| Compound | Space group | Case | Theory | Remark | Result |
|---|---|---|---|---|---|
| amorphous Ga2O3 | - | O atom (neighbours Ga at 1.92 Å (which has 5 O), Ga at 1.94 Å (6 O), Ga at 1.96 Å (5 O); 3.09 Å from the defect) at an O vacancy holding one H (charge +1; as H on metal; the missing O was bonded to 3 Ga; nearest metals Ga at 1.7 Å, Ga at 1.8 Å, Ga at 2.4 Å, Ga at 3.0 Å and Ga at 3.1 Å) | HSE06 ΔSCF on r2SCAN geometries | not checked against measurements; a learned potential made the glass; includes a lasting rearrangement of the glass; without the cell's charged background, about 0.2 eV higher per unit of positive charge | O 1s chemical shift in binding energy, referenced to the average of all O sites in the defect-free film -1.06 eV |
| bare Pt(111) slab | - | reaction AcOH → C2H3O2* + H* (by C-H scission; AcOH = acetic acid), 1.07 nm² supercell | RPBE//r2SCAN+rVV10 | r2SCAN+rVV10 missed its lab check on barriers; its electronic state is in doubt | ΔE‡ (from the adsorbed state) 1.37 eV; ΔE‡ relative to the separated reactants 1.44 eV |
| tantalum nickel telluride (TaNi2Te3) | P21/m | at the r2SCAN equilibrium geometry, lattice constants ordered b < a < c | GGA-PBEsol | without dispersion, so weakly bound layers or chains may lie too far apart | product of bulk resistivity and electron mean free path ρ0λ (constant λ, conductivity averaged over directions) 47.6 ×10⁻¹⁶ Ω m² |
| neodymium-doped AlN, hexagonal BN-like polymorph with planarity enforced, 25% cation-site doping | - | unstressed, disorder represented by a single Al36Nd12N48 quasirandom cell | GGA-PBEsol | not checked against measurements | lattice constant a 3.544 Å; unit-cell edge c 4.430 Å |
| 4H-SiC | P63mc | interstitial C, 4H polytype, charge 0, spin 1, about Cs symmetry, nucleus: C with 1 C at 1.36 Å and 2 Si at 1.78 Å, part of the defect, 1.36 Å from the atom with the most spin | r2SCAN on HSE06 geometries | in a test radical the isotropic part was over 25% off the all-electron value | ¹³C Fermi contact term a 36.9 MHz; axial component b of the carbon-13 hyperfine tensor (A∥ = a + 2b) 25.7 MHz |
| Si in place of Hf at the head-to-tail 90° domain wall on (011) in polar orthorhombic (Pca21) HfO2 | - | a twin that exchanges b and c, by the operation (a,c,b), charge 0, defect at (0, 0, 0) of the non-polar parent's cell, one defect per 74 Å² of wall | HSE06 on r2SCAN+rVV10 geometries | not checked against measurements | absolute value of the defect energy difference between the two domains 0.002 eV |
| alpha-quartz SiO2 | - | cadmium replacing silicon | r²SCAN | - | closest cadmium–oxygen distance, charge state -1 2.03 Å; Δr(Cd) from the lattice site, q = -1 0.65 Å; closest cadmium–oxygen distance, charge state -2 2.10 Å; Δr(Cd) from the lattice site, q = -2 0.28 Å |
| molybdenum silicide (MoSi2) | I4/mmm | C11b phase, (110) equibiaxial tensile strain, relaxed along the plane normal | r²SCAN | - | minimum acoustic tensor eigenvalue ρv² under 8% biaxial strain 104.4 GPa |
| a-In-Ga-O (cation ratio In:Ga = 1:2) | - | Ga atom (bonded to 4 O at 1.83 to 1.87 Å), defect-free, melt-quenched sample 2 | LAK on r2SCAN geometries | such values missed their lab check; a learned potential made the glass | ⁷¹Ga quadrupolar coupling constant C_Q 8.5 MHz |
| 5-layer stack of MoS2 in AbA BcB CbC AcA CaC stacking | - | stacking notation starts at the bottom, capitals mark anions | r2SCAN+rVV10 | not checked against measurements | per-interface interlayer cohesive energy 22.24 meV/Å²; change in electrostatic potential from the bottom vacuum to the top vacuum 0.9 mV; vertical 2D polarization (up is positive) 0.008 pC/m |
| one copper atom on an unsupported 1H-WSe2 monolayer with a pair of selenium vacancies stacked directly above one another in the two faces | - | - | RPBE on r2SCAN+rVV10 geometries | not checked against measurements | barrier to cross the sheet from its landing position 2.75 eV |
| a 6-atom Co cluster on Si(111), with one CH3 on each top Si atom | - | lowest form found, unreacted with the surface | rev-vdW-DF2 | the same calculation in r2SCAN+rVV10 missed its lab check; an atom lies within the surface; includes the cost of raising sunken adatoms to the surface; a larger cell may hold a lower, longer shape; rests on an intact structure that is metastable against reacting with the surface | energy gain per atom on clustering of isolated adatoms (positive if clustering is favourable) -0.72 eV |
| surface reaction CH3(ads) → CH2(ads) + H(ads) on the Mo/N-terminated (001) plane of β-Mo2N | - | - | harmonic transition-state theory on r2SCAN+rVV10//rev-vdW-DF2 | the same calculation in rev-vdW-DF2 missed its lab check on barriers | log10 kf(200 °C) in s⁻¹ 6.7; log10 kf(300 °C) in s⁻¹ 7.8; log10 kf(400 °C) in s⁻¹ 8.6; log10 kb (s⁻¹ per site, unit coverages) at 300 °C 4.9 |
| an O vacancy with added 2 H near the interface of amorphous HfO2 on amorphous InGaZn4O7 | - | 5.4 Å into the amorphous HfO2 from interface 1 | HSE | one site in one model; the defect moves or rebonds away from this site; a lower structure may be missing; the passivant doesn't stay bonded at the defect; not checked against measurements | ΔE of the passivation reaction with H2 molecules as reference, EF = midgap of a-InGaZn4O7 (ΔE < 0 exothermic) -3.33 eV |
| reaction Mo(CH2CHCH2)Cp(CO)* → Mo(CH2CHCH2)(Cp)* + CO* on Mo(111) | - | - | optB88-vdW//rev-vdW-DF2 | this method puts whole depositions too far uphill | ΔEr (each adsorbed species calculated separately) -0.21 eV |
| gas-phase dissociation MgCl(NMe2) → Mg(NMe2) + Cl | - | - | CCSD(T)//ωB97X-D3(BJ) | not checked against measurements | bond dissociation energy (BDE) at 0 K 4.83 eV |
| electron-attachment-induced fragmentation of vapor-phase CClBr2 into CClBr⁻ and neutral Br | - | - | ωB97M-V//ωB97X-D3(BJ) | not checked against measurements | thermodynamic threshold (T = 0 K) 0.46 eV |
| SiMe3(NHSiMe3) adsorbed on bare NiSi(010), in the setting Pnma, whose b is the shortest axis | - | coverage 0.44 per nm², intact | rev-vdW-DF2 | the thin slab distorts; the surface is metastable, as it has a lower form; at best metastable, as a reacted form is lower in r2SCAN+rVV10 | shortest bond from adsorbate N to surface Si 2.07 Å |
| splitting of surface-bound AlH2(N(CH3)3) into surface-bound AlH2 and N(CH3)3 fragments on the (111) face of copper | - | - | harmonic transition-state theory on rev-vdW-DF2 | this method missed its lab check on barriers | log10 kf(200 °C) in s⁻¹ 5.7; log10 kf(300 °C) in s⁻¹ 7.1; log10 kf(400 °C) in s⁻¹ 8.1; log10 kb (s⁻¹ per site, unit coverages) at 300 °C 10.1 |
| cubic perovskite SrTiO3 | - | zinc replacing strontium | DD-RSH-CAM | - | closest zinc–oxygen distance, charge state +2 2.00 Å; Δr(Zn) from the lattice site, q = +2 0.83 Å; closest zinc–oxygen distance, charge state 0 2.05 Å; Δr(Zn) from the lattice site, q = 0 0.91 Å |
| a-In-Ga-O (cation ratio In:Ga = 3:1) | - | O atom (neighbours Ga at 1.86 Å (which has 4 O), In at 2.13 Å (5 O), In at 2.21 Å (5 O); 2.43 Å from the defect) at an O vacancy (charge +2; the missing O was bonded to 3 In and 1 Ga; nearest metals In at 2.2 Å, Ga at 2.3 Å, In at 2.3 Å, In at 2.8 Å and Ga at 3.1 Å) | LAK ΔSCF on r2SCAN geometries | not checked against measurements; a learned potential made the glass; without the cell's charged background, about 0.2 eV higher per unit of positive charge | O 1s chemical shift in binding energy, referenced to the average of all O sites in the defect-free film 0.63 eV |
| TiAl3 intermetallic | I4/mmm | dissolved Pd, chemical potentials bounded by the elemental phases or spontaneous vacancy formation, competing compounds not considered | PBEsol on r2SCAN geometries | the same calculation in r2SCAN missed its lab check; this route is in doubt | equilibrium activation energy for diffusion by the Al vacancy mechanism, relative to its most stable site (Ti-rich limit) 3.01 eV; Al-rich equilibrium activation enthalpy of diffusion via V_Al, with its most stable site as the zero of energy 4.61 eV |
| an isolated pair of neutral V and As atoms | - | lowest electronic state found, head-on collision, by centre-of-mass energy | scalar-relativistic MP2 | not checked against measurements | apsis of the collision at 1 eV 1.735 Å; apsis of the collision at 3 eV 1.648 Å; apsis of the collision at 10 eV 1.486 Å; apsis of the collision at 30 eV 1.269 Å; apsis of the collision at 100 eV 1.010 Å; apsis of the collision at 300 eV 0.771 Å |
| a-Ga-Zn-O (cation ratio Ga:Zn = 1:2) | - | Zn atom (neighbours O at 1.91, 1.93 and 2.03 Å; H at 1.60 Å; nearest metal Zn at 2.61 Å; 1.6 Å from the defect) at interstitial H (charge -1; as H on metal; nearest metals Zn at 1.6 Å, Zn at 1.6 Å, Zn at 2.6 Å, Zn at 2.8 Å and Zn at 3.5 Å) | r²SCAN | not checked against measurements; a learned potential made the glass; usually not the lowest form at this charge; includes a lasting rearrangement of the glass; without the cell's charged background, about 0.2 eV higher per unit of positive charge; with the core hole its sign may differ | Zn 1s BE shift (initial state only) vs. mean Zn BE of the defect-free film 0.47 eV; initial-state Zn 1s core-level binding energy shift relative to the same atom in the defect-free structure 0.25 eV |